With G₀W₀@r²SCAN, we obtain for inverse perovskite Ti3InN (start: r²SCAN) a τe at 2 eV (G₀W₀) of 2.2 fs, an inelastic mean free path (IMFP) of 2 eV electrons from G₀W₀ of 0.4 nm, an inelastic lifetime τ of 2 eV holes in the G0W0 approximation of 5.0 fs, an inelastic mean free path (IMFP) of 2 eV holes from G₀W₀ of 0.9 nm and an inelastic mean free path (IMFP) of 5 eV electrons from G₀W₀ of 0.4 nm.
Calculations on Li13Mg3Pd5Ge5Te3 in R3m, No. 160 with DFT (PBEsol) yield a mean atomic volume of 16.6 Å³/atom.
With r2SCAN meta-GGA, we obtain for BaNbO2N in Pmc2_1, No. 26 a mass per unit volume of 6.35 g cm⁻³, an E_hull (compound itself excluded from the hull) of -48 meV/atom and an E_coh of 6.33 eV atom⁻¹.
Calculations on Ti2Nb3B2 in Pmmn, No. 59 with r2SCAN meta-GGA yield a mean atomic volume of 13.8 Å³/atom.